Computed values

Q: What does PET-OMat-S (machine-learned potential) give for Al5N2P2Sb (R3m) (+2.25% [11-20] uniaxial strain)?
A: The volume is 17.7 Å³/atom.

Task: estimate the r2SCAN+SOC result for ordered Cd0.5Zn0.5Se (Pmc21).
Answer: volume 25.6 Å³/atom

Task: estimate the PBEsol result for In3P2As (Imm2) (remark: doubtful: the gap is so narrow that the bands may be inverted).
Answer: hole mass (harmonic mean over directions) 0.056 m_e

Q: What does PBEsol give for CuBa2LiO4 (P4/mmm)?
A: The formation energy is -1.90 eV/atom.

Task: estimate the HSE06 result for ordered Mg0.8Zn0.2Se (R3m).
Answer: calculated smallest direct gap 2.987 eV

Task: estimate the r2SCAN result for Cs2TeI6 (Fm-3m) (remark: doubtful).
Answer: hole mass (harmonic mean over directions) 0.895 m_e

Task: estimate the SCAN result for Al6Pt4RhRu (I4/mmm).
Answer: density of states within about 0.4 eV of the Fermi level 0.291 states/eV per atom

Task: estimate the HSE06 result for ordered Sc0.5In0.25Al0.25N (Pm).
Answer: calculated smallest direct gap 3.208 eV